Crystal  Space group  Case  Method  Remark  Result
cubic Ag₃Te  Pm3̄m  (1 1 1) facet, t_film = 9.8 Å  r²SCAN  -  D(E) averaged from about 0.2 eV below to about 0.2 eV above E_F 0.202 states/eV per atom
tetragonal TaNb₂O₆  P4₂/mnm  -  r²SCAN  -  lattice constant a 4.922 Å; unit-cell edge length c 8.825 Å; density 7.188 g/cc; ⟨d_NN⟩ 1.996 Å; shortest interatomic distance 1.947 Å
cubic TiNb₃  Fm3̄m  substitutional zirconium impurity at the titanium site (Zr_{Ti}), site fraction 1/8  r²SCAN  -  D(E) averaged from about 0.4 eV below to about 0.4 eV above E_F 1.577 states/eV per atom
rhombohedral Sc₈C₄N  R3̄m  substitutional phosphorus impurity at the nitrogen site (P_{N}), site fraction 1/4  r²SCAN  doubtful: the average over energy may be far from the value at the Fermi level itself, and can even change the other way  D(E) averaged from about 0.4 eV below to about 0.4 eV above E_F 0.486 states/eV per atom